{"compound": "baddeleyite-type hafnium oxide", "system": "Sn_Hf–Y_Hf, charge 0, spin 1/2, about C1 symmetry, nucleus: O with 3 Hf at 2.05 to 2.13 Å, 2.74 Å from the atom with the most spin", "method": "r2SCAN on HSE06 geometries", "remark": "the sign means little, as η is near 1", "eQV_zz/h at the ¹⁷O nucleus [MHz]": -0.45}
{"compound": "SiO2(101) surface (α-cristobalite) bearing 4.9 OH/nm² as single silanols", "system": "reaction O-V(NMe2)3* + H2O → O-V(NMe2)2(OH)* + HNMe2 (co-reactant's ligand exchange; following O-H* + V(NMe2)4 → O-V(NMe2)3* + HNMe2; the grafted V is bonded to one O of the surface), 1.63 nm² cell", "method": "r2SCAN+rVV10", "remark": "the reference surface isn't in its lowest form; the reference surface relaxed to a lower form", "product-state bond length of the newly formed V–O bond [angstrom]": 1.88, "product-state bond length of the newly formed H–O bond [angstrom]": 0.98}